{"compound": "Sn3Si2", "space_group": "R-3m, no. 166", "system": "under 1.5 GPa", "method": "r²SCAN", "change in volume [%]": -2.464}